A neutral Ti-on-Ge antisite in TiGeO4 (space group Cmmm) (24-atom cell) was studied in r2SCAN meta-GGA, where its mean outward shift of the defect site's first shell of neighbours equals 0.047 Å and its largest shift of a host atom equals 0.063 Å.
Within DFT (PBEsol), a neutral Co-on-Mn antisite in CoMn2Mo (space group Fm-3m, No. 225) (calculated in a cell of 32 atoms) (remark: doubtful) is found to have a mean outward shift of the defect site's first shell of neighbours of 0.004 Å and a largest shift of a host atom of 0.015 Å.
A neutral Ru vacancy (site 2 of 2) in Al6CoRh2Ru3 (space group Cmmm, No. 65) (calculated in a cell of 36 atoms) was studied in r2SCAN meta-GGA, where its mean outward shift of the defect site's first shell of neighbours equals -0.033 Å and its largest shift of a host atom equals 0.037 Å.
Within r2SCAN meta-GGA, a neutral Mg vacancy (site 3 of 3) in InMg5 (space group Cmmm, No. 65) (calculated in a cell of 36 atoms) is found to have a mean outward shift of the defect site's first shell of neighbours of -0.028 Å and a largest shift of a host atom of 0.113 Å.
A neutral V vacancy in KV3Sb5 (space group P6/mmm) (27-atom cell) was studied in r2SCAN meta-GGA, where its mean outward shift of the defect site's first shell of neighbours equals -0.018 Å and its largest shift of a host atom equals 0.159 Å.
Within HSE06 hybrid DFT, a neutral Br-on-Pb antisite in BaBr2HgO2Pb (space group Cm, No. 8) (calculated in a cell of 28 atoms) is found to have a mean outward shift of the defect site's first shell of neighbours of 0.055 Å and a largest shift of a host atom of 0.321 Å.
A neutral Al-on-P antisite (site 2 of 3) in Al3As5Ga5P3 (space group P3m1, No. 156) (calculated in a cell of 48 atoms) was studied in r2SCAN meta-GGA, where its mean outward shift of the defect site's first shell of neighbours equals 0.171 Å and its largest shift of a host atom equals 0.205 Å.
A neutral Si vacancy in Sc2Co2Si (space group P-1) (30-atom cell) was studied in r2SCAN meta-GGA, where its mean outward shift of the defect site's first shell of neighbours equals -0.166 Å and its largest shift of a host atom equals 0.264 Å.
Within r2SCAN meta-GGA, a neutral Fe-on-Ni antisite in FeNi2Pt (space group I4/mmm, No. 139) (calculated in a cell of 32 atoms) is found to have a mean outward shift of the defect site's first shell of neighbours of 0.015 Å and a largest shift of a host atom of 0.058 Å.
Within r2SCAN meta-GGA, a neutral Y vacancy in Ag6MgY (space group C2/m, No. 12) (calculated in a cell of 32 atoms) is found to have a mean outward shift of the defect site's first shell of neighbours of -0.121 Å and a largest shift of a host atom of 0.207 Å.
Within r2SCAN meta-GGA, a neutral In-on-Ga antisite (next to 4 Sb) in AsGa3In3Sb5 (space group Cm, No. 8) (calculated in a cell of 36 atoms) is found to have a mean outward shift of the defect site's first shell of neighbours of 0.128 Å and a largest shift of a host atom of 0.135 Å.
A neutral Si vacancy (next to 2 Co, 4 Hf and 3 Zr) in Hf2ZrCo2Si3 (space group Cmcm) (48-atom cell) was studied in r2SCAN meta-GGA, where its mean outward shift of the defect site's first shell of neighbours equals -0.013 Å and its largest shift of a host atom equals 0.182 Å.
Within r2SCAN meta-GGA, a neutral N vacancy (site 2 of 3) in C2Hf2N3Zr3 (space group Cm, No. 8) (calculated in a cell of 30 atoms) is found to have a mean outward shift of the defect site's first shell of neighbours of 0.075 Å and a largest shift of a host atom of 0.086 Å.
A neutral Te vacancy (site 1 of 3) in Pb7Se2Te5 (space group P-1, No. 2) (calculated in a cell of 28 atoms) was studied in DFT (PBEsol), where its mean outward shift of the defect site's first shell of neighbours equals -0.132 Å and its largest shift of a host atom equals 0.269 Å.
A neutral C vacancy in Hf4GeC2Bi (space group P-6m2) (32-atom cell) was studied in r2SCAN meta-GGA, where its mean outward shift of the defect site's first shell of neighbours equals 0.042 Å and its largest shift of a host atom equals 0.059 Å.
Within r2SCAN meta-GGA, a neutral Sc-on-Zn antisite (12-fold site) in ScZn2 (space group P63/mmc, No. 194) (calculated in a cell of 36 atoms) is found to have a mean outward shift of the defect site's first shell of neighbours of 0.066 Å and a largest shift of a host atom of 0.097 Å.
A neutral N vacancy (site 4 of 5) in Al3In2N5 (space group R3m, No. 160) (calculated in a cell of 40 atoms) was studied in r2SCAN meta-GGA, where its mean outward shift of the defect site's first shell of neighbours equals 0.004 Å and its largest shift of a host atom equals 0.301 Å.
Within HSE06 hybrid DFT, a neutral Se vacancy (site 2 of 2) in Cd2S2SeZn (space group Cm, No. 8) (calculated in a cell of 24 atoms) is found to have a mean outward shift of the defect site's first shell of neighbours of -0.265 Å and a largest shift of a host atom of 0.626 Å.
A neutral B vacancy in B4CaV (space group P6/mmm, No. 191) (calculated in a cell of 24 atoms) was studied in r2SCAN meta-GGA, where its mean outward shift of the defect site's first shell of neighbours equals 0.090 Å and its largest shift of a host atom equals 0.116 Å.
A neutral Zr vacancy (8-fold site) in Ge3OZr5 (space group P63/mcm, No. 193) (calculated in a cell of 36 atoms) was studied in r2SCAN meta-GGA, where its mean outward shift of the defect site's first shell of neighbours equals -0.088 Å and its largest shift of a host atom equals 0.173 Å.
Within r²SCAN+D3(BJ), a neutral Al-on-In antisite in AlInS3 (space group C2/m, No. 12) (calculated in a cell of 30 atoms) is found to have a mean outward shift of the defect site's first shell of neighbours of -0.172 Å and a largest shift of a host atom of 0.247 Å.
Within r2SCAN meta-GGA, a neutral Al vacancy (next to 10 Al and 2 Cr) in CrAl7 (space group Fm-3m) (32-atom cell) is found to have a mean outward shift of the defect site's first shell of neighbours of -0.031 Å and a largest shift of a host atom of 0.060 Å.
Within r2SCAN meta-GGA, a neutral Ga-on-Cu antisite (8-fold site) in Cu4GaY (space group Cmmm, No. 65) (calculated in a cell of 36 atoms) is found to have a mean outward shift of the defect site's first shell of neighbours of 0.031 Å and a largest shift of a host atom of 0.098 Å.
A neutral vanadium-on-Ni antisite in CuNiV2 (space group P4/mmm, No. 123) (calculated in a cell of 36 atoms) was studied in r2SCAN meta-GGA, where its mean outward shift of the defect site's first shell of neighbours equals 0.032 Å and its largest shift of a host atom equals 0.051 Å.